{"formula": "BeSb2Si", "sg": "Aem2", "xc": "GGA-PBEsol", "volume [Å³ per atom]": 24.3}
{"formula": "BaCoP2Rh4", "sg": "Immm", "xc": "GGA-PBEsol", "volume [Å³ per atom]": 15.3}